First-principles data

At the LDA + Landauer transport level, the Σ9 (114) twin boundary in B20 CoSi (remark: the same calculation in r2SCAN missed its lab check on pure metals' clean boundaries; sensitive to the cell, as the crystal has few channels; its magnetic state is unsure) shows a RA product of 25.9 fΩ m², a 1 − T̄ (T̄ = mean electron transmission probability) of 67.0 % and an area-normalized Landauer conductance of 0.02582 ×10¹⁵ S/m².